BaSrHf2O6 [Pmm2] was studied in PBE, where its ΔH<sub>f</sub> equals -3.31 eV per atom.
CdZnNb2S7 [C2] was studied in PBE (remark: doubtful: it includes the strain energy of another functional's geometry), where its ΔH<sub>f</sub> equals -0.63 eV per atom.